{"formula": "reaction CH3C(CH2)CH2* → tmm* + H* on Si-terminated tetragonal MoSi2(112)", "case": "tmm: trimethylenemethane", "xc": "r2SCAN+rVV10//rev-vdW-DF2", "remark": "not checked against measurements", "reaction energy (each species adsorbed separately) [eV]": -0.25}
{"formula": "amorphous SiO2 with 4.1 OH/nm²", "case": "reaction Ru(tmm)(CO)3 → Ru(tmm)(CO)2* + CO (Ru(tmm)(CO)3 = tricarbonyl(trimethylenemethane)ruthenium) at a full inhibitor layer of butanoic acid (bound by nPrCOOH + OH* → C4H7O2* + H2O; 3.4 per nm²), 1.45 nm² supercell", "xc": "r2SCAN+rVV10", "remark": "not checked against measurements; one patch of a glass that a learned potential made; the separated products may be too high; the slab has a lower form", "reaction energy (from the separated reactants to the separated products) [eV]": 1.43}
{"formula": "uncovered Ru(0001) surface", "case": "reaction Ti(NMe2)3* → Ti(NMe2)2* + NMe2* (further dissociation; following Ti(NMe2)4 → Ti(NMe2)3* + NMe2*; the grafted Ti is bonded to three Ru of the surface), 1.01 nm² surface cell", "xc": "rev-vdW-DF2//r2SCAN+rVV10", "remark": "not checked against measurements", "reaction energy [eV]": 0.55, "reaction energy (to the product, at the best site found) [eV]": 0.21}
{"formula": "reaction EtCpH* → (EtCp)* + H* on Ni/Si-terminated NiSi(010) (axes b < a < c)", "case": "EtCpH: 1-ethylcyclopentadiene", "xc": "optB88-vdW//rev-vdW-DF2", "remark": "not checked against measurements", "reaction energy (each species adsorbed separately) [eV]": 0.07}
{"formula": "Si(100)-2×1:H, with a single H on every dimer atom", "case": "reaction Si-H* + MoOF4 → Si-F* + MoHOF3, 1.18 nm² supercell", "xc": "HSE06-D3(BJ)//r2SCAN+rVV10 with a ωB97M-V cluster correction", "remark": "not checked against measurements", "reaction energy (from the separated reactants to the adsorbed products) [eV]": -0.57, "reaction energy (from the separated reactants to the separated products) [eV]": 0.00, "desorption energy of the gaseous product [eV]": 0.57}
{"formula": "bare Cu(111)", "case": "reaction [Cl]* + Ru(EtCp)2 → EtCp* + [Cl]Ru(EtCp) (Ru(EtCp)2 = bis(ethylcyclopentadienyl)ruthenium) at a full inhibitor layer of trichloro(propyl)silane (bound by Si(nPr)Cl3 → SiC3H7Cl2* + Cl*; 2.0 per nm²), less one molecule per cell,, 1.48 nm² cell", "xc": "rev-vdW-DF2//r2SCAN+rVV10", "remark": "not checked against measurements", "reaction energy (from the separated reactants to the separated products) [eV]": 1.85}
{"formula": "the reaction Mo(cyclo[CCHCHCHCH])CpCl2* → MoCpCl2* + cyclo[CCHCHCHCH]* on Mo(110)", "xc": "optB88-vdW//rev-vdW-DF2", "remark": "this method puts whole depositions too far uphill", "reaction energy (each species adsorbed separately) [eV]": 0.52}
{"formula": "elementary step IrCl3* + * → IrCl2* + Cl* on Ir(111)", "xc": "r2SCAN+rVV10//rev-vdW-DF2", "remark": "this method puts whole depositions too far uphill; a bond is so stretched that an adsorbate may be little more than its pieces", "reaction energy (each species adsorbed separately) [eV]": -0.35}